formula  case  theory  remark  result
α-quartz silicon(IV) oxide  Pd_Si  DFT (r2SCAN)  this charge state isn't settled  Bader charge on Pd for defect charge state q = +1 1.57 e; Bader charge on Pd for defect charge state q = -2 1.07 e
zinc monoxide (ZnO)  Pd_i  DFT (r2SCAN)  this charge state isn't settled  Bader charge on Pd for defect charge state q = +2 0.80 e